Computed values

1. OH-terminated α-cristobalite SiO2(101) with 4.9 single Si-OH groups per nm², band of the O-H stretch of weakly hydrogen-bonded OH bonded to Si (one mode per cell) at the reacting site after the step O-H* + Ru(EtCp)(dmpd) → O-Ru(dmpd)* + EtCpH (dmpd = 2,4-dimethylpentadienyl), lateral cell size 1.6 nm²: PBEsol (remark: not checked against measurements; the product may have lower forms; rough, from few k-points) per-cell infrared absorption intensity summed over x and y in the surface plane 1400 km/mol